First-principles data

Within DFT-r2SCAN, Li2AgF6 (P-1) is found to have a B0 of 28 GPa.
BiV5O10 (P1) was studied in a test of r2SCAN+U's magnetic order (no splitting calculated) (remark: not an altermagnet), where its average altermagnetic spin splitting (HSE06) equals 0.000 eV.
Sr3RuO5 (C2/c) was studied in DFT-r2SCAN, where its magnetic moment equals 0.00 Bohr magnetons per atom.
Hf2Nb2Fe4Ge3Si4 (I4/mmm) was studied in PBEsol+DMFT at 600 K with a fixed double counting, paramagnetic, where its Eg (DMFT, paramagnetic) equals 0.0 eV, its ratio of the DMFT effective mass to the band mass equals 1.50, its Sommerfeld coefficient γ per formula unit from DMFT equals 43.1 mJ/(mol K²), its largest unscreened (instantaneous) local moment along one axis within DMFT equals 1.77 μB and its largest persistent on-site moment along one axis in the paramagnetic DMFT solution equals 0.50 μB.